Computed values

Calculations on H_i close to the Si(110)–SiO<sub>2</sub> boundary (1.3 Å into a-SiO<sub>2</sub> from interface 1, 2 Si neighbours at q = +1, 1 Si neighbours at q = -1, E<sub>F</sub> = E<sub>VBM</sub>(Si), vs. H<sub>2</sub> molecules) with DFT (r2SCAN) (remark: one site in one model; its depth differs with its charge; not checked against measurements) yield a defect formation energy in charge state +1 of 0.64 eV. Calculations on an In atom (bonded to 6 O at 2.08 to 2.58 Å) in amorphous InGaZnO_x (In/Ga/Zn molar ratio 10/1/1) (melt-quench model no. 5, without defects) with HSE06 on r²SCAN geometries (remark: such values missed their lab check, which had only other elements; a learned potential made the glass) yield a ¹¹⁵In C_Q of -353 MHz. Calculations on an O atom (bonded to 1 In, 1 Ga and 2 Zn; 3.95 Å from the defect) at an O vacancy with one H 3.2 Å away (charge -1; as H on metal; the missing O was bonded to 2 In, 1 Ga and 1 Zn; the metals nearest to the vacant site are Ga at 1.5 Å, In at 1.9 Å, In at 2.1 Å, Ga at 3.7 Å and In at 3.8 Å) in amorphous In-Ga-Zn oxide (In:Ga:Zn = 4:1:1) with LAK on r²SCAN geometries (remark: such values missed their lab check; a learned potential made the glass; it may ionize in a larger cell; metals trap two of the electrons, and in HSE06 such forms are almost never as stable as charge +1; includes a lasting rearrangement of the glass) yield a ¹⁷O NMR quadrupolar coupling parameter C_Q of -3.02 MHz. With rev-vdW-DF2, we obtain for the reaction Ir(MeCp)(cod)* + O* → Ir(cyclo[C(CH2)CHCHCHCH])(cod)* + OH* on Ir(211) precovered with 7.7 O per nm² (1.82 nm² cell, cod: 1,5-cyclooctadiene) (remark: this method missed its lab check on clean surfaces' barriers; an adsorbed state may be short-lived) an energy barrier measured from the isolated adsorbed reactants of 1.17 eV. With r²SCAN+rVV10, we obtain for one Ar atom in InGaZnO<sub>4</sub> glass (at the limiting aperture of a single model cell, centered 1.95 Å from the closest atom of the undeformed glass, with a nearest contact of 2.51 Å from diffusant Ar to network O) (remark: a learned potential made the glass; bonds of the glass change; the gas only turns or shifts at the saddle; the barrier is only a lower bound for its path; a lower path may be missing; the top is approximate, as no saddle converged) a jump length across the barrier of 0.3 Å, a maximum displacement of any glass atom between the initial and final states of the hop of 1.7 Å, an E<sub>TS</sub> − E(shallower site) for that single hop at coarser settings of 0.25 eV and an energy barrier for that single jump from its lower-energy side at coarser settings of 0.78 eV. With PBEsol ΔSCF on r²SCAN+rVV10 geometries, we obtain for a surface Ag atom (bonded to 9 Ag, and to Mo of the adsorbate; 0.2 Å below the adsorbate-free surface's top heavy atom) beside the adsorbed product of the step MoCl5 → MoCl4* + Cl* on adsorbate-free Ag(111) (coverage = 0.87/nm2) (remark: its lab check passed, but had no case like this; may be in another magnetic state; the product may have lower forms) an E<sub>B</sub>(Ag 3d5/2) (E<sub>F</sub> = 0, calibrated to one experimental line) of 367.57 eV and a silver 3d5/2 core-electron binding energy shift (ΔCEBE) from the same level in the substrate of -0.74 eV. Calculations on an In atom (bonded to 5 O; 2.96 Å from the defect) at an O vacancy holding one H (charge +1; as H on metal; the missing O was bonded to 1 In and 3 Zn; nearest metals Zn at 2.0 Å, In at 2.2 Å, Zn at 2.3 Å, In at 3.0 Å and Zn at 3.1 Å) in a-In-Zn-O (cation ratio In:Zn = 1:1) with DFT (r2SCAN) (remark: such values missed their lab check, which had only other elements; a learned potential made the glass; includes a lasting rearrangement of the glass) yield a ¹¹⁵In C_Q of 246 MHz and a quadrupolar asymmetry of 0.10. Calculations on InAs (F-43m) with Ca on 3.12% of the In sites (5.6×10²⁰ cm⁻³) (periodic array of neutral dopants, at the undoped r2SCAN+rVV10 lattice, no spin-orbit coupling) with HSE06 on r²SCAN geometries (remark: this method missed its lab check) yield a computed ΔE<sub>g</sub> (undoped host, same hole density, jellium background) of -0.008 eV, an absorption-edge blueshift for the pristine host with as many holes and a uniform compensating background of 0.382 eV, a m*<sub>opt</sub> (undoped host + jellium, same hole concentration) of 0.449 mₑ and an unscreened ħω_p (undoped host, same hole concentration in jellium) of 1.31 eV. With DFT (r2SCAN), we obtain for 4H-SiC (P63mc) with Mn on 6.25% of the Si sites (3.0×10²¹ cm⁻³) (periodic array of neutral dopants, site beside 4 C (quasi-cubic), at the undoped r2SCAN lattice, site symmetry 3m, no spin-orbit coupling) (remark: not checked against measurements; another form is close in energy, and other methods may prefer it) a lowest min.-spin Mn d-level centroid in the CB, E − E<sub>VBM</sub> of 3.00 eV, a lower edge of the lowest minority-spin Mn d band in the conduction band relative to the VBM of 2.40 eV, a maximum energy of the lowest minority-spin Mn d-like conduction-band resonance above E<sub>VBM</sub> of 3.51 eV, a filling of the lowest minority-spin Mn d level in the conduction band of 0.0 % and a PDOS weight on Mn of the lowest minority-spin Mn-d conduction-band level of 76 %. With BEEF-vdW on rev-vdW-DF2 geometries, we obtain for an ordered monolayer of the sulfonic acid C4H10O3S (R-SO3H → RSO3* + ½ H2, R = butyl) on clean (100) facet of TiN (3.74 × 10¹⁴ molecules/cm², 1 per cell) (remark: not checked against measurements) a ΔE<sub>rxn</sub> per molecule (vs uncoated surface + gas, negative if favourable) of -2.50 eV and a work function Φ of the uncoated substrate of 3.15 eV. Calculations on an O atom (bonded to 3 Ga; 2.84 Å from the defect) at an O vacancy holding one H (charge -1; as H on metal; the missing O was bonded to 2 In and 2 Ga; nearest metals In at 1.6 Å, In at 2.1 Å, Ga at 2.2 Å, Ga at 2.3 Å and Zn at 3.4 Å) in amorphous InGaZnO_x (In/Ga/Zn molar ratio 2/3/1) with DFT (r2SCAN) (remark: not checked against measurements; a learned potential made the glass; metals trap two of the electrons, and in HSE06 such forms are almost never as stable as charge +1; without the cell's charged background, about 0.2 eV higher per unit of positive charge; with the core hole its sign may differ) yield an initial-state contribution to the O 1s binding energy shift from the average over O atoms in the defect-free film of 0.49 eV and a ΔE<sub>B</sub>(O 1s, initial state) with respect to the same site in the defect-free cell of -0.28 eV. With HSE06-D3(BJ)//r²SCAN+rVV10, we obtain for the etch step (*Ge)GeF3 + HF(g) + HF(g) → *GeH + GeF4(g) + HF(g) (HF breaking the last Ge-Ge back bond, with a second HF as the proton's relay; once the site has reacted with 2 HF) on Ge(111), with one H on each top Ge atom (1.25 nm² cell) (remark: not checked against measurements) a coadsorption energy E<sub>coads</sub> of both reactant molecules (negative = bound) of -0.80 eV and an energy of reaction for the most favourable site examined, with reactants and products at infinite separation of 0.24 eV.